AlGa3Y4 (space group Pmm2), neutral point defect Xe_i, 32-atom cell by r2SCAN-L -> DOS near E_F (about ±0.4 eV) 0.686 states/eV per atom
GaAuSc (space group P-6m2) by HSE -> DOS near E_F (about ±0.4 eV) 0.338 states/eV per atom
Fe2CuS3 (space group Pnma), neutral point defect Va_Cu, 24-atom cell by BEEF-vdW -> DOS near E_F (about ±0.4 eV) 0.754 states/eV per atom, spin polarisation of the electronic states near the Fermi level -0.45 %, total magnetic moment per cell 0.159 μ_B, highest spin moment of any atom 0.154 μ_B
Rh3Ti (space group Pm-3m), point defect Cr_Ti, 1 in 8 by WC -> DOS near E_F (about ±0.4 eV) 0.852 states/eV per atom
Zn3Cu2PtHf3 (space group P-62m) by HSE -> DOS near E_F (about ±0.4 eV) 0.571 states/eV per atom
Al2Co (space group P4/mmm), point defect Zn_Al, 1 in 16 by BEEF-vdW -> DOS near E_F (about ±0.4 eV) 0.439 states/eV per atom
Pt2La3CaSi2 (space group Pm) by GGA-PBEsol -> DOS near E_F (about ±0.4 eV) 0.750 states/eV per atom, G_Hill 22.28 GPa, Hill Young's modulus E_H 60.73 GPa, ω_max(Γ) of the simulation cell 311.6 cm⁻¹, ΔE_mix vs. P21/m Ca2PtSi and P21/m La2PtSi -1.363 meV/atom, ν_VRH 0.363
Sn2In4Au3 (space group P3m1), point defect Sb_Sn (site 1 of 2), 1 in 8 by SG4 -> DOS near E_F (about ±0.4 eV) 0.350 states/eV per atom
In3CuNi (space group P3m1) by HSE -> DOS near E_F (about ±0.4 eV) 0.198 states/eV per atom
InWBa2O6 (space group Fm-3m), neutral point defect H_i, 30-atom cell by r²SCAN -> DOS near E_F (about ±0.4 eV) 0.506 states/eV per atom
Sc3MnN (space group R-3c) by WC -> DOS near E_F (about ±0.4 eV) 1.118 states/eV per atom, spin polarisation of the electronic states near the Fermi level -25.02 %, highest spin moment of any atom 3.295 μ_B
V3N5 (space group Cmcm) by revTPSS -> DOS near E_F (about ±0.4 eV) 0.112 states/eV per atom
Mo5VTi2 (space group I4/mmm), point defect Ta_V, 1 in 4 by r²SCAN -> DOS near E_F (about ±0.4 eV) 1.010 states/eV per atom
Hf4In2BN (space group P-3m1), Si substituting for In, 1 in 8 by HSE -> DOS near E_F (about ±0.4 eV) 0.291 states/eV per atom
Mg3ScPt12 (space group P4/mmm), neutral Pt vacancy (site 2 of 5), 32-atom cell by GGA-PBEsol -> DOS near E_F (about ±0.4 eV) 0.754 states/eV per atom
AlNbZrC (space group P-6m2) by r²SCAN -> DOS near E_F (about ±0.4 eV) 0.354 states/eV per atom
Ni4Nb5P4 (space group P-1), point defect As_P, 1 in 8 by HSE -> DOS near E_F (about ±0.4 eV) 0.302 states/eV per atom
perovskite strontium ferrate(IV) by r2SCAN-L -> DOS near E_F (about ±0.4 eV) 0.243 states/eV per atom, spin polarisation of the electronic states near the Fermi level -30.20 %, highest spin moment of any atom 2.894 μ_B [measured: ordered moment = 2.7 μB (perovskite, for Fe, 77 K, helical spin structure)]
MnTi4Se8 (space group R-3m) by r²SCAN -> DOS near E_F (about ±0.4 eV) 0.489 states/eV per atom, spin polarisation of the electronic states near the Fermi level -8.91 %, highest spin moment of any atom 4.137 μ_B
Al3Cu2Ag2 (space group R3m), point defect Ni_Cu (next to 6 Al and 6 Cu), 1 in 8 by GGA-PBEsol -> DOS near E_F (about ±0.4 eV) 0.301 states/eV per atom
Ru2Sr3LiO9 (space group P-3), point defect Ba_Sr (site 1 of 2), 1 in 9 by HSEsol -> DOS near E_F (about ±0.4 eV) 0.407 states/eV per atom
ZnLaSi (space group P-6m2), point defect Au_Zn, 1 in 8 by r²SCAN -> DOS near E_F (about ±0.4 eV) 0.594 states/eV per atom
Ca2Ir2Al3 (space group C2/m) by HSE12 -> DOS near E_F (about ±0.4 eV) 0.349 states/eV per atom
ZrCo3B2 (space group P6/mmm), C substituting for B, 1 in 12 by GGA-PBEsol -> DOS near E_F (about ±0.4 eV) 0.537 states/eV per atom
CoMoVTi (space group P4mm), point defect Cu_Co, 1 in 8 by HSE -> DOS near E_F (about ±0.4 eV) 0.502 states/eV per atom
Cd2Fe7MnTa2 (space group Pm) by HSE -> DOS near E_F (about ±0.4 eV) 0.486 states/eV per atom, spin polarisation of the electronic states near the Fermi level -33.15 %, highest spin moment of any atom 3.316 μ_B
AlNiCo2 (space group R3m), point defect Zn_Al (next to 6 Al and 6 Co), 12.5% Zn by r²SCAN -> DOS near E_F (about ±0.4 eV) 0.759 states/eV per atom, spin polarisation of the electronic states near the Fermi level -51.74 %, total magnetic moment per cell 30.49 μ_B, highest spin moment of any atom 1.967 μ_B
tetragonal dichromium boride, point defect Ti_Cr, 1 in 16 by MS-B86bl -> DOS near E_F (about ±0.4 eV) 0.742 states/eV per atom
Al2Ga2La (space group I4/mmm), point defect Lu_La, 1 in 9 by TM -> DOS near E_F (about ±0.4 eV) 0.440 states/eV per atom
PbAgNa2Cl6 (space group R3), neutral point defect Ag_Na (site 2 of 2), 30-atom cell by HSE -> DOS near E_F (about ±0.4 eV) 0.221 states/eV per atom
Pt2Te3 (space group C2/m), point defect Ge_Pt (next to 3 Pt and 3 Te), 1 in 12 by HSE -> DOS near E_F (about ±0.4 eV) 0.262 states/eV per atom
Sc2YO4 (space group Cmcm), neutral point defect O_i, 42-atom cell by LDA -> DOS near E_F (about ±0.4 eV) 0.140 states/eV per atom